Computed values

R3m InGaZnO4 with 25% of the Ga atoms replaced by Ce (3.1×10²¹ cm⁻³), gallium and zinc occupying different crystal layers, neutral dopant superlattice, r2SCAN cell parameters of the undoped host, SOC excluded; TASK on r²SCAN geometries (remark: not checked against measurements; dopant states pin the Fermi level, so the carrier count is an estimate); mean energy of the lowest majority-spin Ce f level in the conduction band (above the valence band edge) 3.22 eV; bottom of the lowest majority-spin Ce f level in the conduction band (above the valence band edge) 2.53 eV; top of the lowest majority-spin Ce f level in the conduction band (above the valence band edge) 3.37 eV; filling of the lowest majority-spin Ce f level in the conduction band 93 %; share on Ce of the lowest majority-spin Ce f level in the conduction band 85 %
Ce-substituted beta-Ga2O3 (C2/m, Ga-site fraction 2.5%, dopant concentration 9.5×10²⁰ cm⁻³), ordered array of neutral impurities, 6 nearest-neighbor O, pure host's r2SCAN lattice, spin-orbit coupling neglected; DFT (r2SCAN) (remark: not checked against measurements; dopant states pin the Fermi level, so the carrier count is an estimate); mean energy of the lowest majority-spin Ce f level in the conduction band (above the valence band edge) 3.58 eV; bottom of the lowest majority-spin Ce f level in the conduction band (above the valence band edge) 3.57 eV; top of the lowest majority-spin Ce f level in the conduction band (above the valence band edge) 3.58 eV; filling of the lowest majority-spin Ce f level in the conduction band 81 %; share on Ce of the lowest majority-spin Ce f level in the conduction band 97 %